Simulation summary

| Formula | Space group | Case | Theory | Remark | Result |
|---|---|---|---|---|---|
| Pd2P4SO11 | P2 | - | r2SCAN | - | average O nearest-neighbor distance 1.529 Å; average S nearest-neighbor distance 2.060 Å |
| Al2Nb4MoW5 | Cm | - | LDA | doubtful: it includes the strain energy of another functional's geometry | ΔH_mix relative to AlNb2Mo3 (Cmmm) and AlNb2W3 (Cmmm) 4.866 meV atom⁻¹ |
| CoSnPb | Ima2 | - | PBEsol | - | calculated energy gap 0.00 eV |
| In2GaAl3Se3S3 | P31m | - | rVV10 | - | average volume per atom 25.5 A^3/atom |
| CrCo3Ni | Cm | - | MEAM (force field) | - | Voigt–Reuss–Hill shear modulus 66.22 GPa; VRH-averaged elastic modulus E 178.5 GPa; largest normal-mode wavenumber at the simulation cell's Brillouin-zone center 289.2 cm⁻¹; ΔH_mix relative to CrCo4 (I4/m) and CrNi4 (I4/m) -6.555 meV atom⁻¹; ν_VRH 0.347; v_L (polycrystal) 5.744 km s⁻¹ |
| Hf3Se4Te2 | P3m1 | - | rVV10 | - | density of states N(E) averaged over approximately E_F ± 0.2 eV 0.208 states/eV per atom; Voigt–Reuss–Hill shear modulus 20.60 GPa; VRH-averaged elastic modulus E 50.95 GPa; elastic stiffness coefficient c11 90.81 GPa; elastic stiffness coefficient c12 18.43 GPa; elastic stiffness coefficient c13 12.44 GPa |
| BaSrCa2P2O | I4mm | - | HISS | without LO-TO splitting | highest-frequency Γ mode without LO–TO splitting 398 cm⁻¹ |
| TaWGeSi3 | P4mm | -0.8% (100) biaxial strain | r2SCAN | - | c-axis length 8.001 Å; density ρ 10.16 g/cm3; mean nearest-neighbor separation 2.627 Å; shortest Ta–X distance (X in the first shell) 2.655 Å; largest Ta–ligand distance in the first coordination shell 2.710 Å; ε_⊥ (normal to the (100) plane) 0.636 % |